Simulation summary

ωB97M-V/SMD//B3LYP-D4 run on second transition state in the aqueous oxidation of the Ge-Si bond of GeH2(OH)-SiH3 (a cluster model of SiGe) by H2O2 with HF, 3 further explicit waters, etchant at 1 mol/L, its parts already together, multistep oxidation; at this point: Ge-O forms, Si-O forms, Ge-Si breaks, O-O breaks and 2 H transfers finished: WBI(Ge–Si_leaving) = 0.20, IAO charge on the central Ge atom = 0.23 e, intrinsic atomic orbital (IAO) charge of the departing silicon = 1.02 e, Wiberg bond index (WBI) for the incipient Ge–O bond = 0.20
ωB97M-V/SMD//B3LYP-D4 run on the first intermediate in the aqueous cleavage of the Ge-Si bond of GeH(SiH3)(OH)-SiH3 (a cluster model of SiGe) by water (helped by NH3), 3 further explicit waters, etchant at 1 mol/L, associative path; at this point: adduct finished: WBI(Ge–Si_leaving) = 0.97, IAO charge on the central Ge atom = 0.48 e, intrinsic atomic orbital (IAO) charge of the departing silicon = 0.40 e
ωB97M-V/SMD//B3LYP-D4 run on the first intermediate in the aqueous cleavage of the Ge-Si bond of Ge(SiH3)2(OH)-SiH3 (a cluster model of SiGe) by OH⁻ with N(CH3)4⁺, 3 further explicit waters, etchant at 1 mol/L, its parts already together, associative path; at this point: adduct finished: WBI(Ge–Si_leaving) = 0.96, IAO charge on the central Ge atom = 0.34 e, intrinsic atomic orbital (IAO) charge of the departing silicon = 0.43 e